First-principles data

Formula, Space group, Functional, Bulk modulus B [GPa]
MnNi3Ga, Cmmm, DFT (r2SCAN), 175
Sc4RuAl3, Im-3m, DFT (r2SCAN), 100
La4Ni3Sb8, I-42m, r²SCAN+rVV10, 73
Ba2AgTeO6, I4/m, DFT (r2SCAN), 108